| formula | system | functional | remark | result |
|---|---|---|---|---|
| one N atom replacing one O atom in a-InGaZnO$_{4}$ cooled at a rate of 3 K ps⁻¹ | mean value over the sites | HSE06 (relaxed in HSE06) | a learned potential made the glass; not checked against measurements, and a related check on crystals missed; the RPA puts such levels lower in energy | (+1/-1) CTL below the CBM 0.97 eV |
| free-standing h-BN monolayer with an B adatom | - | HSE06 | the conduction band edge is a weakly bound state; such values missed their lab check | donor ionization energy (+1/0) 3.69 eV; (0/-1) CTL below the CBM 1.31 eV |
| an interstitial O2 molecule in amorphous In-Zn oxide (In:Zn = 1:2) | at a site beside a void where it rests at charge 0 as a triplet O2 molecule, with O bonded to In at 2.52 Å, In at 2.55 Å, and O bonded to Zn at 2.49 Å | HSE06 | a learned potential made the glass; not checked against measurements, and a related check on crystals missed; one site in one model | (0/-1) CTL below the CBM 0.78 eV |
| an interstitial O2 molecule in amorphous In-Ga-Zn oxide (In:Ga:Zn = 5:1:3) | mean over sites beside voids | HSE06 (relaxed in HSE06) | a learned potential made the glass; not checked against measurements, and a related check on crystals missed; the sites that gave a value needn't be typical | (0/-2) CTL below the CBM 0.33 eV |
| F on O's site in amorphous In-Ga-Zn oxide (In:Ga:Zn = 5:1:6) | at an O site originally bonded to Zn at 2.02 Å, Zn at 2.03 Å, In at 2.17 Å, In at 2.19 Å | r2SCAN | a learned potential made the glass; not checked against measurements; one site in one model; in a larger cell the conduction band may take its electrons | (+1/-1) CTL below the CBM -0.85 eV |
| one Cl atom replacing one O atom in amorphous In-Ga-Zn oxide (In:Ga:Zn atomic ratio 3:1:1) | O site, first coordination shell in the undefected structure: 2 Ga (1.85, 1.95 Å) + 1 In (2.16 Å) | r2SCAN | a learned potential made the glass; not checked against measurements; one site in one model; in a larger cell the conduction band may take its electrons | (+1/-1) CTL below the CBM -1.71 eV |
| substitutional F on the O site in amorphous In-Ga-O (In:Ga = 1:5) | O site, first coordination shell in the undefected structure: 2 Ga (1.87, 1.94 Å) + 1 In (2.16 Å) | r2SCAN | a learned potential made the glass; not checked against measurements; one site in one model | (+1/-1) CTL below the CBM -0.09 eV |
| substitutional N on the O site in amorphous In-Zn-O (In:Zn = 1:3) | O site originally coordinated by three Zn at 1.93, 2.02 and 2.03 Å and one In at 2.11 Å | HISS | a learned potential made the glass; not checked against measurements, and a related check on crystals missed; one site in one model | (+1/-1) CTL below the CBM 1.17 eV; (+1/-1) CTL above the VBM 1.80 eV |
| amorphous gallium zinc oxide (Ga:Zn = 1:5 in atomic ratio) with interstitial oxygen | site optimized at q = 0 to a peroxide unit, with Zn neighbors 1.93 and 2.08 Å from one O and 1.94 and 1.98 Å from the other | DD-PBE0 | a learned potential made the glass; not checked against measurements, and a related check on crystals missed; a single hole may be bound too weakly; one site in one model; a lower form of another sort isn't counted | (0/-1) CTL below the CBM 0.93 eV; acceptor ionization energy (0/-1) 2.65 eV |
| one F atom replacing one O atom in amorphous In-Ga-Zn oxide (In:Ga:Zn atomic ratio 2:1:2) | at the oxygen site bound to zinc at 2.03 and 2.08 Å and to indium at 2.11 and 2.25 Å prior to defect formation | r2SCAN | a learned potential made the glass; not checked against measurements; one site in one model; includes a lasting rearrangement of the glass; in a larger cell the conduction band may take its electrons | (+1/-1) CTL below the CBM -0.94 eV |
| substitutional N on the O site in amorphous In-Ga-O (In:Ga = 2:1) | mean value over the sites | HISS | a learned potential made the glass; not checked against measurements, and a related check on crystals missed; a single hole may be bound too weakly | donor ionization energy (+1/0) 1.12 eV; (0/-1) CTL below the CBM 0.86 eV; (+1/0) CTL above the VBM 2.28 eV; acceptor ionization energy (0/-1) 2.55 eV |
| amorphous indium gallium oxide (In:Ga = 3:1 in atomic ratio) with interstitial oxygen | site forming a peroxide in charge state 0, one O bonded to Ga (1.96 Å) and In (2.20 Å), the other to Ga (1.88 Å) and In (2.56 Å) | HSE06 (relaxed in HSE06) | a learned potential made the glass; not checked against measurements, and a related check on crystals missed; one site in one model | (0/-1) CTL below the CBM 0.30 eV; (-1/-2) CTL below the CBM 1.11 eV; (0/-2) CTL above the VBM 1.63 eV; acceptor ionization energy (0/-1) 2.04 eV; (-1/-2) CTL above the VBM 1.23 eV |
| an O vacancy holding two H in amorphous In-Ga-Zn oxide (In:Ga:Zn = 1:4:1) | mean over sites | HSE06 | a learned potential made the glass; not checked against measurements; the RPA puts such levels lower in energy | (+2/0) CTL below the CBM -0.18 eV; position of the +2/0 charge-state transition below the conduction band bottom, once each charge state has taken any downhill hop -0.10 eV |
| substitutional F on the O site in amorphous Ga-Zn-O (Ga:Zn = 5:1) | at an O site with original Ga–O bond lengths of 1.83, 1.84 and 1.92 Å | HISS | a learned potential made the glass; not checked against measurements; one site in one model; the ion has left its site, so it's more like an interstitial near a neutral vacancy | (+1/-1) CTL below the CBM 0.61 eV |
| self-trapped-hole peroxide state (q = +2) in amorphous Ga$_{2}$O$_{3}$ | on atoms up to a few Å from a valence-band-edge O atom initially bound to Ga (1.80 Å), Ga (1.87 Å) and Ga (2.13 Å) | r2SCAN | a learned potential made the glass; not checked against measurements, and a related check on crystals missed; a single hole may be bound too weakly; one site in one model | (+2/+1) CTL below the CBM 2.27 eV; (+2/+1) CTL above the VBM 0.24 eV |
| one F atom replacing one O atom in amorphous In-Ga-Zn oxide (In:Ga:Zn atomic ratio 1:1:2) | site: O, original neighbors: Zn 1.94 Å, Zn 2.00 Å, In 2.12 Å, Ga 2.14 Å | DD-PBE0 | a learned potential made the glass; not checked against measurements; one site in one model; includes a lasting rearrangement of the glass | (+1/-1) CTL below the CBM -0.17 eV |
| hydrogen interstitial (H_i) in a-In-Ga-Zn-O with In:Ga:Zn = 1:3:2 | 168-atom supercell, sample 5 | HSE06 (relaxed in HSE06) | a learned potential made the glass; not checked against measurements; the RPA puts such levels lower in energy | (+1/-1) CTL below the CBM (minimum-energy site for each charge, hydridic H only at -1) -0.69 eV; energy separation E$_{C}$ − E$_{T}$ for the +1/-1 transition between the lowest-energy sites of the two charge states -0.53 eV |
| interstitial O$_{2}$ molecule in a-InZnO with In:Zn = 2:1 | at a void-edge site hosting molecular O$_{2}$ (S = 1) at q = 0, neither O coordinated to a metal | r2SCAN | a learned potential made the glass; not checked against measurements, and a related check on crystals missed; one site in one model; in a larger cell the conduction band may take its electrons | (0/-2) CTL below the CBM 0.02 eV; (-1/-2) CTL below the CBM -0.42 eV |
| interstitial O$_{2}$ molecule in amorphous In-Ga-Zn oxide (In:Ga:Zn = 2:1:1) | site bordering a void, geometry at charge 0: spin-triplet O$_{2}$, one O without metal bonds, the other with d(O–Zn) = 2.49 Å | DD-PBE0 | a learned potential made the glass; not checked against measurements, and a related check on crystals missed; one site in one model; includes a lasting rearrangement of the glass | (0/-2) CTL below the CBM 0.73 eV; (-1/-2) CTL below the CBM 0.68 eV |
| substitutional F on the O site in amorphous In-Zn-O (In:Zn = 1:5) | at the oxygen site with four zinc nearest neighbours at 1.96, 1.99, 2.01 and 2.09 Å prior to defect formation | DD-PBE0 | a learned potential made the glass; not checked against measurements; one site in one model; includes a lasting rearrangement of the glass | (+1/-1) CTL below the CBM -0.68 eV |
| oxygen vacancy in amorphous In–Ga–O (In:Ga = 1:2) | average over samples | HISS | a learned potential made the glass; not checked against measurements | energy separation E$_{C}$ − E$_{T}$ for the +2/0 transition between the lowest-energy sites of the two charge states 0.13 eV |
| substitutional N on the O site in amorphous Ga-Zn-O (Ga:Zn = 1:1) | O site, first coordination shell in the undefected structure: 2 Ga (1.83, 1.84 Å) + 1 Zn (1.98 Å) | DD-PBE0 | a learned potential made the glass; not checked against measurements, and a related check on crystals missed; a single hole may be bound too weakly; one site in one model | donor ionization energy (+1/0) 3.25 eV; (0/-1) CTL below the CBM 1.89 eV; (+1/0) CTL above the VBM 1.10 eV; acceptor ionization energy (0/-1) 2.46 eV |
| substitutional N on the O site in amorphous In-Zn-O (In:Zn = 1:1) | O site with d(O–Zn) = 1.93 Å and d(O–In) = 2.11, 2.13, 2.62 Å in the defect-free cell | r2SCAN | a learned potential made the glass; not checked against measurements, and a related check on crystals missed; a single hole may be bound too weakly; one site in one model | donor ionization energy (+1/0) 0.59 eV; (0/-1) CTL below the CBM 0.29 eV; (+1/0) CTL above the VBM 0.20 eV; acceptor ionization energy (0/-1) 0.50 eV |
| self-trapped holes (a peroxide at charge +2) in amorphous In-Ga-Zn oxide (In:Ga:Zn = 4:1:1) | mean over sites at the top of the valence band | HSE06 | a learned potential made the glass; not checked against measurements, and a related check on crystals missed | (+2/0) CTL below the CBM 1.25 eV; (+2/0) CTL above the VBM 0.96 eV |